First-principles data

Q: What does DFT-r2SCAN give for Fe2Ba2P2N (space group C2/m)?
A: The maximum local spin magnetic moment μ_spin within a sphere is 2.67 μB.